Computed values

a (10-13) grain boundary in Ru with S for its tight atom by LDA (CP2K, on a learned potential's structure) => specific grain boundary resistance 0.5418 fΩ m²
Σ = 11 (113) CSL boundary in copper modeled in a 3-fold cell with one C atom in void 1 and another in void 3 by r2SCAN (CP2K, on a learned potential's structure) => specific grain boundary resistance 0.6345 fΩ m²
a (10-11) grain boundary in Ru by LDA (SIESTA, unrelaxed, basis: double-ζ polarised, mesh ang: 28, transmission mesh ang: 130) => specific grain boundary resistance 0.2805 fΩ m²
structure II of the (100) Σ5 twist grain boundary in Mo containing a monovacancy on the tight site by LDA (SIESTA, on a learned potential's structure, basis: double-ζ polarised, transmission mesh ang: 130) => specific grain boundary resistance 0.9107 fΩ m²
Σ5(310) Mo grain boundary with C at interstitial site 1 and S at the loose substitutional site by r2SCAN (our DFT code, on a learned potential's structure) => specific grain boundary resistance 1.637 fΩ m²
a Σ3 twist (110) grain boundary in Cu with S for its roomy atom by LDA (CP2K, unrelaxed, minimal basis) => specific grain boundary resistance 0.5438 fΩ m²
Cu Σ11(113) grain boundary with O at interstitial sites 1 and 2 by r2SCAN (CP2K, on a learned potential's structure) => specific grain boundary resistance 1.427 fΩ m²
a (11-21) grain boundary in Ru with O in hole 3 by r2SCAN (our DFT code, on a learned potential's structure) => specific grain boundary resistance 0.7049 fΩ m²